compound  system  theory  remark  E − E_wz [meV per formula unit]
layered hexagonal AlN co-doped with 25 cat% Ca and 25 cat% Ge, held flat  stress-free, one quasi-random Al24Ca12Ge12N48 cell  PBEsol  not checked against measurements  249.2
zinc blende AlN co-doped with 25% Mg and 25% Ge on the cation sites  stress-free, one quasi-random Al24Mg12Ge12N48 cell  PBEsol  not checked against measurements  38.5
zinc-blende-type Zn0.67Mg0.33O alloyed with Be at a cation fraction of 4.17%  stress-free, one quasi-random Zn30Mg16Be2O48 cell  LDA  not checked against measurements  20.0
zinc blende AlN with B on 12.5% of the cation sites and Gd on 12.5% of the cation sites  stress-free, one quasi-random Al36B6Gd6N48 cell  LDA  not checked against measurements  37.9
lithium-substituted zincblende ZnO with a cation-site dopant fraction of 8.33% balanced by vacancies at 4.17% of the oxygen positions  stress-free, one quasi-random Zn44Li4O46 cell  PBEsol  not checked against measurements  14.5
zinc blende GaN with Ca on 18.8% of the cation sites and compensating vacancies on 6.25% of the N sites  stress-free, one quasi-random Ga39Ca9N45 cell  r2SCAN+rVV10  not checked against measurements  80.6
planar-constrained hexagonal h-GaN with 16.7% of the cations replaced by Sb  stress-free, one quasi-random Ga40Sb8N48 cell  r²SCAN  not checked against measurements  373.0
layered hexagonal (held flat) AlN with P on 4.17% of the anion sites  stress-free, Al48P2N46 cell  r²SCAN  not checked against measurements  300.7
zinc blende GaN co-doped with 16.7% Li and 16.7% Nb on the cation sites  stress-free, one quasi-random Ga32Li8Nb8N48 cell  r²SCAN  not checked against measurements  -20.4
layered hexagonal GaN co-doped with 4.17 cat% Zn and 4.17 cat% Ge, held flat  stress-free, one quasi-random Ga44Zn2Ge2N48 cell  PBEsol  not checked against measurements  457.1
layered hexagonal GaN co-doped with 8.33 cat% Mg and 8.33 cat% Ge, held flat  stress-free, one quasi-random Ga40Mg4Ge4N48 cell  r²SCAN  not checked against measurements  441.9
nonpolar layered hexagonal AlN in which the layers are held flat, calcium substitutes for 12.5% of the cations and 4.17% of the nitrogen sites are left empty to compensate  stress-free, one quasi-random Al42Ca6N46 cell  HSE06 on r2SCAN+rVV10 geometries  not checked against measurements  184.1
zinc-blende phase of Al0.75Sc0.25N in which calcium substitutes for 4.17% of the cations and oxygen for 4.17% of the anions  stress-free, one quasi-random Al34Sc12Ca2N46O2 cell  PBEsol  not checked against measurements  109.0
rock salt Al0.67Sc0.33N with Zn on 2.08% of the cation sites and Ti on 2.08% of the cation sites  stress-free, one quasi-random Al30Sc16TiZnN48 cell  r²SCAN  the same calculation in r2SCAN+rVV10 missed its lab check  145.8
Be+Si co-substituted rocksalt GaN (cation-site fractions: 4.17% Be, 4.17% Si)  stress-free, one quasi-random Ga44Be2Si2N48 cell  r²SCAN  the same calculation in r2SCAN+rVV10 missed its lab check  951.0
layered hexagonal GaN co-doped with 25 cat% Be and 25 cat% Zr, held flat  stress-free, one quasi-random Ga24Be12Zr12N48 cell  HSE06 on r2SCAN+rVV10 geometries  not checked against measurements  217.9
Li+Ta co-substituted rocksalt GaN (cation-site fractions: 4.17% Li, 4.17% Ta)  stress-free, one quasi-random Ga44Li2Ta2N48 cell  HSE06 on r2SCAN+rVV10 geometries  the same calculation in r2SCAN+rVV10 missed its lab check  796.6
rock salt AlN with C on 4.17% of the anion sites and O on 4.17% of the anion sites  stress-free, Al48C2N44O2 cell  PBEsol  the same calculation in r2SCAN+rVV10 missed its lab check  200.7
Mg+W co-substituted rocksalt GaN (cation-site fractions: 25% Mg, 8.33% W)  stress-free, one quasi-random Ga32Mg12W4N48 cell  r2SCAN+rVV10  this method missed its lab check  391.0
layered hexagonal (held flat) AlN with Mg on 25% of the cation sites and Hf on 25% of the cation sites, with the dopants confined to every second basal plane  stress-free, Al24Mg12Hf12N48 cell  r2SCAN+rVV10  not checked against measurements  48.4
zinc blende GaN co-doped with 12.5% Li and 25% Si on the cation sites  stress-free, one quasi-random Ga30Si12Li6N48 cell  HSE06 on r2SCAN+rVV10 geometries  not checked against measurements  49.0
layered hexagonal AlN co-doped with 4.17 cat% In and 4.17 cat% La, held flat  stress-free, one quasi-random Al44In2La2N48 cell  r2SCAN+rVV10  not checked against measurements  274.6
zinc blende GaN co-doped with 16.7% Be and 16.7% Hf on the cation sites  stress-free, one quasi-random Ga32Be8Hf8N48 cell  HSE06 on r2SCAN+rVV10 geometries  not checked against measurements; sensitive to the k-mesh or electronic state  28.5
zinc-blende-phase Zn0.67Mg0.33O alloyed with S on 4.17% of the anion sublattice  stress-free, one quasi-random Zn32Mg16O46S2 cell  r2SCAN+rVV10  not checked against measurements  25.2
P-doped layered hexagonal GaN, held flat, with P on 4.17% of anion sites  stress-free, Ga48P2N46 cell  HSE06 on r2SCAN+rVV10 geometries  not checked against measurements  509.4
zinc blende ZnO co-doped with 16.7% Li and 16.7% Sc on the cation sites  stress-free, one quasi-random Zn32Li8Sc8O48 cell  LDA  not checked against measurements  18.3
zinc-blende-type ZnO alloyed with Co at a cation fraction of 8.33%  stress-free, one quasi-random Zn44Co4O48 cell  r²SCAN  not checked against measurements; a structure has almost no gap, so the k-mesh may be too coarse; an electronic state is unsure  16.9
zinc blende GaN co-doped with 8.33% Sr and 8.33% Hf on the cation sites  stress-free, one quasi-random Ga40Sr4Hf4N48 cell  r2SCAN+rVV10  not checked against measurements  28.7
zinc blende ZnO with Li on 25% of the cation sites and B on 25% of the cation sites  stress-free, one quasi-random Zn24Li12B12O48 cell  r2SCAN+rVV10  not checked against measurements  9.6
zinc blende Al0.75Sc0.25N co-doped with 4.17% Zn and 4.17% Hf on the cation sites  stress-free, one quasi-random Al32Sc12Hf2Zn2N48 cell  r²SCAN  not checked against measurements  106.6
Al0.67Sc0.33N in the sodium chloride structure with Ti occupying 8.33% of the cation positions and C occupying 8.33% of the anion positions  stress-free, one quasi-random Al28Sc16Ti4C4N44 cell  PBEsol  the same calculation in r2SCAN+rVV10 missed its lab check; sensitive to the k-mesh or electronic state  -10.1
Ga+Gd co-substituted rocksalt AlN (cation-site fractions: 12.5% Ga, 12.5% Gd)  stress-free, one quasi-random Al36Ga6Gd6N48 cell  HSE06 on r2SCAN+rVV10 geometries  the same calculation in r2SCAN+rVV10 missed its lab check  448.1